DFT results

orthorhombic GeSiO₄ (space group No. 20), (110) face, 15.2 Å film / PBE / IP: 8.23 eV
tetragonal bismuth oxyselenide (space group No. 139), (101) face, 11.2 Å film / HSE06@PBE / IP: 5.14 eV; vs expt.: Bi2O2Se (I4/mmm): ionisation energy 5.1 eV (n-type, valence band level)
trigonal In₆P₃SbAs₂ (space group No. 157), (101̄0) face, 6.4 Å film / PBEsol / IP: 5.20 eV
hexagonal lutetia, (0001) face, 5.8 Å film / PBE+D3(BJ) / IP: 6.44 eV